Calculated properties

We ran PBEsol on Cs2PbF2Cl2 in I4/mmm and found that its m$_h$* (harmonic average over directions) is 0.652 m_e, its G$_{Hill}$ is 10.88 GPa, its Hill-averaged Young's modulus is 28.37 GPa, its elastic constant C$_{11}$ is 58.07 GPa and its elastic constant C$_{12}$ is 20.37 GPa.
When tetragonal AgAl$_3$Bi$_2$Te$_2$ in P$\bar{4}$m2, No. 115 is calculated with MGGAC, the m$_h$* (harmonic average over directions) is 0.255 m_e.
When orthorhombic Hg$_3$Zn$_2$Te$_5$ in Imm2, No. 44 is calculated with r2SCAN (remark: doubtful: the gap is so narrow that the bands may be inverted), the m$_h$* (harmonic average over directions) is 0.064 m_e.
When Mg2SeTe in P4/mmm is calculated with PBEsol (remark: doubtful), the m$_h$* (harmonic average over directions) is 0.315 m_e.
When orthorhombic MgCdO$_2$ in Pmmn, No. 59 is calculated with r2SCAN, the m$_h$* (harmonic average over directions) is 1.287 m_e.
When rhombohedral CdZn$_3$S$_2$Se$_2$ in R3m, No. 160 is calculated with PBEsol, the m$_h$* (harmonic average over directions) is 0.323 m_e, the G$_{Hill}$ is 25.56 GPa, the Hill-averaged Young's modulus is 67.83 GPa, the elastic constant C$_{11}$ is 99.60 GPa and the elastic constant C$_{12}$ is 48.33 GPa.
We ran PBEsol on rhombohedral CsNaPtH$_2$ in R3m, No. 160 (remark: doubtful: two programs disagree under PBEsol) and found that its m$_h$* (harmonic average over directions) is 7.265 m_e.
We ran PBEsol on trigonal LuIn$_2$GaN$_4$ in P3m1, No. 156 and found that its m$_h$* (harmonic average over directions) is 0.592 m_e, its G$_{Hill}$ is 51.43 GPa, its Hill-averaged Young's modulus is 137.5 GPa, its elastic constant C$_{11}$ is 218.3 GPa and its elastic constant C$_{12}$ is 102.5 GPa.
We ran PBEsol on ScIn2AlN4 in Amm2 (remark: doubtful) and found that its m$_h$* (harmonic average over directions) is 1.179 m_e.
We ran r2SCAN on Ca4ZnHg3As4 in P1 and found that its m$_h$* (harmonic average over directions) is 0.426 m_e, its max. Γ phonon freq. (computed cell) is 213.9 cm^-1 and its energy of mixing ΔE$_{mix}$ (reference states: CaZnAs and CaHgAs, both in space group C2/m) is -10.26 meV/atom.
When monoclinic Ag$_5$BiF$_8$ in C2/m, No. 12 is calculated with LDA (remark: doubtful), the m$_h$* (harmonic average over directions) is 5.541 m_e.
We ran MS2 on rhombohedral K$_3$SbS$_3$ (potassium trithioantimonate(III)) in R3m, No. 160 (remark: doubtful) and found that its m$_h$* (harmonic average over directions) is 3.515 m_e.
When tetragonal Ca$_2$CdZn$_2$Te$_5$ in I$\bar{4}$m2, No. 119 is calculated with AM05+U, the m$_h$* (harmonic average over directions) is 0.490 m_e.
We ran r2SCAN-L on rhombohedral Be$_5$SSe$_4$ in R3m, No. 160 and found that its m$_h$* (harmonic average over directions) is 0.435 m_e.
When monoclinic Zn$_4$SSe$_2$Te in Cm, No. 8 is calculated with optB88-vdW, the m$_h$* (harmonic average over directions) is 0.254 m_e.
We ran r2SCAN+D4 on triclinic InBi$_3$Sb$_4$O$_{12}$ in P1, No. 1 and found that its m$_h$* (harmonic average over directions) is 2.091 m_e.
We ran MVS on CsScSeTe in R3m (remark: doubtful) and found that its m$_h$* (harmonic average over directions) is 0.448 m_e.
When rhombohedral Mg$_3$Zn$_2$S$_3$Se$_2$ in R3m, No. 160 is calculated with r2SCAN+D3(BJ)-ATM, the m$_h$* (harmonic average over directions) is 0.479 m_e.
When La2Cl3I3 in P-6 is calculated with r2SCAN, the m$_h$* (harmonic average over directions) is 0.871 m_e, the G$_{Hill}$ is 15.39 GPa, the Hill-averaged Young's modulus is 39.40 GPa, the elastic constant C$_{11}$ is 42.52 GPa and the elastic constant C$_{12}$ is 14.12 GPa.
When tetragonal LiPbAs in P4/nmm, No. 129 is calculated with r2SCAN, the m$_h$* (harmonic average over directions) is 0.144 m_e.
When trigonal GeZr$_2$S$_3$Se$_3$ in P3m1, No. 156 is calculated with TASK, the m$_h$* (harmonic average over directions) is 0.388 m_e.
We ran r2SCAN on triclinic Ge$_4$S$_5$O$_3$ in P1, No. 1 and found that its m$_h$* (harmonic average over directions) is 2.058 m_e, its max. Γ phonon freq. (computed cell) is 834.7 cm^-1 and its energy of mixing ΔE$_{mix}$ (reference states: GeO$_2$ and GeS$_2$, both in space group P41212) is 56.91 meV/atom.
When rhombohedral CaGa$_2$As$_2$O$_7$ in R32, No. 155 is calculated with r2SCAN (remark: doubtful), the m$_h$* (harmonic average over directions) is 3.146 m_e.
When tetragonal BaPbF$_4$ in P4/mmm, No. 123 is calculated with MS1, the m$_h$* (harmonic average over directions) is 2.792 m_e.
When tetragonal CsRbNa$_2$Se$_2$ in P4mm, No. 99 is calculated with r2SCAN, the m$_h$* (harmonic average over directions) is 1.186 m_e.
When orthorhombic Ba$_2$Sr$_2$SSe$_3$ in Pmmm, No. 47 is calculated with rMS-RPBEl, the m$_h$* (harmonic average over directions) is 0.562 m_e and the energy of mixing ΔE$_{mix}$ (reference states: Ba$_4$SSe$_3$ and Sr$_4$SSe$_3$, both in space group Pmmm) is 20.08 meV/atom.
We ran r2SCAN on cubic Ra$_2$YAsO$_6$ in Fm$\bar{3}$m, No. 225 (remark: doubtful) and found that its m$_h$* (harmonic average over directions) is 1.805 m_e.
When YGaSi2O7 in C2 is calculated with r2SCAN (remark: doubtful), the m$_h$* (harmonic average over directions) is 1.909 m_e.
When NaNbTe2 in P-6m2, hexagonal is calculated with LDA (remark: doubtful), the m$_h$* (harmonic average over directions) is 0.979 m_e.
When In2Ga3As4Sb in Cm is calculated with r2SCAN, the m$_h$* (harmonic average over directions) is 0.056 m_e.
When PbCd2Se3 in Imm2 is calculated with PBEsol (remark: doubtful), the m$_h$* (harmonic average over directions) is 0.891 m_e.
We ran PBEsol on rhombohedral AlIrF$_6$ in R$\bar{3}$, No. 148 (remark: doubtful) and found that its m$_h$* (harmonic average over directions) is 8.836 m_e.